Calculated properties

Compound	Space group	System	Functional	Result	expt.
Ni₆Si₂B	P-62m, no. 189	-	PBE	G 77 GPa; elastic modulus (E) 206 GPa	-
K₂NiPtF₆	P4/m, no. 83	transition: Néel	PBE linear response, mean field	molecular-field Néel point from a linear-response calculation 760 K	-
LuNiC	P42/mmc	-	r²SCAN	crystal density 9.61 g/cm^3; E_coh 6.02 eV/atom; density of states at the Fermi level 0.36 per eV per atom	-
MnFe₆As	I4/mmm, no. 139	-	r²SCAN	crystal density 7.94 g/cm^3; E_coh 4.23 eV/atom; density of states at the Fermi level 0.592 per eV per atom	-
TlLu₂S₂I₃	Imm2, no. 44	-	PBE	E_f -1.45 eV/atom	-
Li₂MgZrO₄	I-4m2, no. 119	-	r2SCAN+rVV10	net magnetic moment μ 0.00 μB per atom	-
NaCaGa₂Sn₂	P6₃/mmc, no. 194	-	r²SCAN	incompressibility 34 GPa	-
1T-MnO2	P-3m1	-	r2SCAN+rVV10	E_f -1.99 eV/atom	MnO2 (pyrolusite, P42/mnm): formation enthalpy = -520.03 kJ/mol, or -1.7966 eV/atom (298 K)